{"compound": "Ag impurity in a Σ5(001) twist boundary of FCC Ir", "system": "solute in place of Ir, solute density per area 1.35 nm⁻²", "method": "r2SCAN + Landauer transport", "remark": "this method missed its lab check on pure metals' clean boundaries; may not be converged", "excess specific resistance relative to the clean boundary [fΩ m²]": 0.075, "area-specific resistance [fΩ m²]": 0.679, "mean probability of electron backscattering at the interface [%]": 57.9, "conductance per area from the Landauer formula [×10¹⁵ S/m²]": 0.8533}
{"compound": "Mg at the Σ9 (114)[1-10] symmetric tilt grain boundary in bcc W", "system": "solute in place of W, solute density per area 2.35 nm⁻²", "method": "LAK + Landauer transport", "remark": "the same calculation in r2SCAN missed its lab check on pure metals' clean boundaries; the functionals differ widely on the added resistance; may not be converged", "excess specific resistance relative to the clean boundary [fΩ m²]": 0.18, "area-specific resistance [fΩ m²]": 1.72, "mean probability of electron backscattering at the interface [%]": 56.9, "conductance per area from the Landauer formula [×10¹⁵ S/m²]": 0.3302}
{"compound": "Mg at the Σ11 (113)[1-10] symmetric tilt grain boundary in fcc Rh", "system": "substituting for Rh, 2.78 solute atoms per nm²", "method": "PBEsol + Landauer transport", "remark": "the same calculation in r2SCAN missed its lab check on pure metals' clean boundaries; may not be converged", "excess specific resistance relative to the clean boundary [fΩ m²]": 0.2, "area-specific resistance [fΩ m²]": 0.402, "mean probability of electron backscattering at the interface [%]": 48.5, "conductance per area from the Landauer formula [×10¹⁵ S/m²]": 1.207}